Simulation summary

r2SCAN+U+rVV10 predicts that CsCaCrCl6 (space group P312, No. 149) has a magnitude of CQ(Ca) of 1.40 MHz, a highest zero-field quadrupole resonance frequency of the Ca nuclei of 0.300 MHz, a principal EFG component Vzz at the Cr site of -0.144 ×10²¹ V/m², an asymmetry parameter of the electric field gradient at Cr of 0.00, a magnitude of CQ(Cr) of 0.523 MHz and a highest zero-field quadrupole resonance frequency of the Cr nuclei of 0.262 MHz.

r²SCAN predicts that MgZn2Al3 (space group Immm, No. 71) has a bare intraband plasma frequency ħω_p of 6.41 eV, a lowest unscreened intraband plasma energy over electric-field directions of 5.99 eV, a lowest plasmon frequency of 13.88 eV, a localized surface plasmon resonance quality factor −ε1/ε2 at 633 nm of 0.35, a percentage of solar radiation absorbed by an opaque slab of 25 % and a light transmittance τv of a 10 nm layer of 7 %.

r²SCAN gives Mg4PdAl (space group I422, No. 97) a minimum palladium–aluminum bond distance d_min of 2.59 Å and a minimum magnesium–palladium bond distance d_min of 2.84 Å.

r²SCAN predicts that Sc2Zn5Sn (space group Cmcm, No. 63) has a bare intraband plasma frequency ħω_p of 3.27 eV, a lowest unscreened intraband plasma energy over electric-field directions of 1.94 eV, a lowest plasmon frequency of 13.40 eV, a localized surface plasmon resonance quality factor −ε1/ε2 at 633 nm of 0.11, a percentage of solar radiation absorbed by an opaque slab of 42 % and a light transmittance τv of a 10 nm layer of 27 %.

r²SCAN predicts that Y2Co (space group C2/m, No. 12) has a plasma energy ħω_p of 1.69 eV, an rms Fermi velocity ⟨v_F²⟩^(1/2) of 2.17 ×10⁵ m/s, a figure of merit ρ0λ of 39.3 ×10⁻¹⁶ Ω m², a minimum unscreened plasma frequency of 1.37 eV, a Drude plasma energy (maximum over directions) of 1.91 eV and a product of bulk resistivity and mean free path (ρ0λ) along the optimal axis of 31.8 ×10⁻¹⁶ Ω m².

r²SCAN gives GdZn2 (space group Imma, No. 74) a bare intraband plasma frequency ħω_p of 3.86 eV, a lowest unscreened intraband plasma energy over electric-field directions of 3.56 eV, a lowest plasmon frequency of 13.09 eV, a localized surface plasmon resonance quality factor −ε1/ε2 at 633 nm of 0.40, a percentage of solar radiation absorbed by an opaque slab of 40 % and a light transmittance τv of a 10 nm layer of 33 %.

r²SCAN gives Mg3NiAl3Si2 (space group P-62m, No. 189) a partial DOS of Ni 3d states at EF per eV and Ni atom of 0.073, a partial DOS of Al 3p states at EF per eV and Al atom of 0.16 and a partial DOS of Si 3p states at EF per eV and Si atom of 0.37.

r²SCAN gives Pd4Cu2B (space group C2/m, No. 12) a principal EFG component Vzz at the Cu site of -1.84 ×10²¹ V/m², an asymmetry parameter of the electric field gradient at Cu of 0.13, a magnitude of CQ(Cu) of 9.79 MHz, a highest zero-field quadrupole resonance frequency of the Cu nuclei of 4.91 MHz, a principal EFG component Vzz at the B site of -0.30 ×10²¹ V/m² and an asymmetry parameter of the electric field gradient at B of 0.01.

r²SCAN gives V2Pd9Ga (space group P4/mmm, No. 123) a Ga 4p PDOS per atom integrated over occupied states of 2.0 and an occupied Ga 4p band centre relative to EF of -3.99 eV.

r²SCAN gives La2GaGe3 (space group Pmm2, No. 25) a La 5d PDOS per atom integrated over occupied states of 2.1, an occupied La 5d band centre relative to EF of -2.38 eV, a La 4f PDOS per atom integrated over occupied states of 0.2, an occupied La 4f band centre relative to EF of -1.57 eV, a Ga 4s PDOS per atom integrated over occupied states of 1.0 and an occupied Ga 4s band centre relative to EF of -7.18 eV.

r²SCAN predicts that Sc2Ru3Ga (space group R-3m, No. 166) has a Js of 0.22 T and a spin polarisation at the Fermi level of 24 %.

r²SCAN predicts that Ni7Pt4 (space group P-1) has an absolute local spin moment on Pt including SOC of 0.34 Bohr magnetons and a net μ_spin (SOC) of 6.95 μB per formula unit.

r²SCAN gives Zn2HfF8 (space group C2/m, No. 12) a minimum zinc–fluorine bond distance d_min of 1.95 Å and a minimum hafnium–fluorine bond distance d_min of 2.00 Å.

r²SCAN predicts that HoAlGe (space group Cmcm, No. 63) has an average QTAIM charge of Ho of 1.45 e, an average QTAIM charge of Al of 0.61 e and an average QTAIM charge of Ge of -2.06 e.

r2SCAN+rVV10 shifted to the HSE06 gap gives Tl2CdSiTe4 (space group I-42m, No. 121) a refractive index perpendicular to the c axis at 589 nm of 3.83 and a real part of the refractive index for E ∥ c at 589 nm of 4.14.

r2SCAN+SOC gives ZnTi(BO3)2 (space group P21/c, No. 14) a r2SCAN band gap with spin-orbit coupling of 3.02 eV.

r²SCAN gives LaAu2Zn (space group Pnma, No. 62) a bandwidth of hyperbolic dispersion of 0.00 eV and an absorptive part ε2 of the interband dielectric function averaged from 800 to 2500 nm of 50.

r²SCAN gives ditantalum pentoxide (space group P2/m, No. 10) a CBM effective mass of 0.86 m_e.

r2SCAN shifted to the HSE06 gap gives strontium tellurate (space group C2/c, No. 15) a refractive index at 589 nm for light polarized at 45° to a of 1.85, a RI at 589 nm (along b) of 1.89 and a 589 nm refractive index for polarization 11° off the c-axis of 1.93.

r²SCAN gives RhTi5S10 (space group P-1, No. 2) a Rh 4d PDOS per atom integrated over occupied states of 7.9, an occupied Rh 4d band centre relative to EF of -3.06 eV, a Ti 3d PDOS per atom integrated over occupied states of 2.7, an occupied Ti 3d band centre relative to EF of -3.41 eV, a S 3p PDOS per atom integrated over occupied states of 4.5 and an occupied S 3p band centre relative to EF of -3.76 eV.

r²SCAN predicts that MoMn4Ir (space group F-43m, No. 216) has a ⟨V_Bader⟩(Mo) of 14.7 Å^3, a ⟨V_Bader⟩(Mn) of 10.6 Å^3 and a ⟨V_Bader⟩(Ir) of 19.3 Å^3.

r²SCAN gives La2Pd5Cu5 (space group Pmmm, No. 47) a bandwidth of hyperbolic dispersion of 0.00 eV and an absorptive part ε2 of the interband dielectric function averaged from 800 to 2500 nm of 29.

r2SCAN+rVV10 predicts that BaLaAg2Sb2 (space group P-3m1, No. 164) has a principal EFG component Vzz at the Ba site of -2.41 ×10²¹ V/m², an asymmetry parameter of the electric field gradient at Ba of 0.00, a magnitude of CQ(Ba) of 13.7 MHz, a highest zero-field quadrupole resonance frequency of the Ba nuclei of 6.87 MHz, a principal EFG component Vzz at the La site of 1.42 ×10²¹ V/m² and an asymmetry parameter of the electric field gradient at La of 0.00.

r²SCAN predicts that Hf10Sn7 (space group P-31m, No. 162) has a calculated VBM–CBM gap of 0.00 eV.

r²SCAN predicts that La2Pt9Ga (space group Cmmm, No. 65) has a minimum platinum–gallium bond distance d_min of 2.64 Å, a nearest-neighbour spacing d(Pt–Pt) of 2.67 Å and a minimum lanthanum–platinum bond distance d_min of 3.08 Å.

r²SCAN gives RhCu5Au6 (space group Immm) an ε2^inter(3 eV) of 8.8 and an ε2^inter(5 eV) of 5.3.

r²SCAN gives Sc2CoPtGa4 (space group Amm2, No. 38) a ρ × λ (worst axis) of 28.5 ×10⁻¹⁶ Ω m².

r²SCAN gives Li2NbCl6 (space group Pnnm, No. 58) an effective electron mass in the c direction of 5.8 m_e, an electron effective mass me* along the b direction of 8.7 m_e and an electron effective mass along a of 13 m_e.

HSE06 predicts that Sr3Ca5Mn8O24 (space group P4/mmm, No. 123) has a maximum absolute site-projected moment within Mn spheres of 2.53 Bohr magnetons.

r²SCAN predicts that LaPdAuSi2 (space group I-4m2, No. 119) has a density of electronic states at εF of 0.36 per eV per atom.

r²SCAN gives MnFe2Co (space group I4/mmm, No. 139) a mean atomic volume of 11.7 Å³ per atom.

r2SCAN+U gives Ba8CoNb6O24 (space group P-3m1) an effective mass of holes in the a–b plane of 4.6 m_e.